DFT results

When tetragonal TaMnPt6 (P4/mmm, tetragonal) is calculated with HSE, the total magnetic moment per atom is 0.7 Bohr magnetons per atom.